Simulation summary

## rhombohedral Ag2GaIO6 in R-3, rhombohedral, (01-12) slab
r²SCAN+rVV10 results
ionization energy: 5.39 eV

## trigonal Cu15Fe3Sc16AlTiO38N in P3, trigonal
r²SCAN+U results
volume: 12.3 Å³/atom

## Hf2SiO6 in C2/c
DFT (r2SCAN) results
theoretical band gap: 4.58 eV

## rhombohedral Tl3HgNi4O14 in R-3m, rhombohedral
DFT (r2SCAN) results
largest atomic moment: 0.18 μB
magnetisation: 0.00 T
lead of parallel spins over the best other order: -10 meV per magnetic atom

## YZr3C2O2 in R-3m
DFT (r2SCAN) results
density: 6.66 g/cm³
energy above competing phases: 141 meV/atom
cohesive energy: 7.25 eV/atom
states at Fermi level: 0.33 per eV per atom

## orthorhombic AuAl5Si4 in Pmm2, orthorhombic
DFT (r2SCAN) results
density: 4.00 g/cm³
energy above competing phases: 52 meV/atom
cohesive energy: 4.10 eV/atom
states at Fermi level: 0.20 per eV per atom

## rhombohedral In12P10S3 in R3, rhombohedral, light: lamp, lifetime: 1, gap: HSE06, bands: semilocal
AMSET (on r²SCAN's bands) results
mobility of electrons in the cell: 1062.1 cm²/(V s)
mobility of holes in the cell: 82.6 cm²/(V s)

## rhombohedral ScZr2NbFe8 in R3m, rhombohedral, (10-17) slab
r²SCAN+rVV10 results
surface energy: 2.71 J/m2

## trigonal MgTe (magnesium telluride) in P-3m1, trigonal
r²SCAN+rVV10 results
energy of formation: -0.96 eV/atom
experiment: MgTe (phase not stated): formation enthalpy -209.3 kJ/mol (298.15 K)

## Tl2SeS in P4/mbm, (110) surface
r²SCAN+rVV10 results
remark: may be polar
surface energy: 0.57 J/m2

## triclinic CrRuO5 in P1, triclinic
r²SCAN+rVV10 results
largest atomic moment: 0.88 μB
magnetisation: 0.00 T
lead of parallel spins over the best other order: -11 meV per magnetic atom

## Pd6VSe2S6 in R3
DFT (r2SCAN) results
remark: the magnetic order is undecided
net moment: 0.07 μB/atom